The reaction MoOCl4 → MoOCl3* + Cl* at a full inhibitor layer of butylphosphonic acid (bound by BuPO3H2 → PC4H10O3* + ½ H2; 5.9 per nm²), less one molecule per cell, on bare Mo(110) (1.54 nm² cell) was studied in optB88-vdW//r²SCAN+rVV10 (remark: not checked against measurements; a product has no bond to the surface, and might desorb; the inhibitors move aside, over an unknown barrier; the reference layer relaxed to a lower form), where its reaction energy (from the separated reactants to the adsorbed products) equals -2.00 eV. dissociation of adsorbed NHNH into 2 adsorbed NH on Ru(0001) was studied in rev-vdW-DF2 (remark: not checked against measurements), where its reaction energy (each species adsorbed separately) equals -2.25 eV.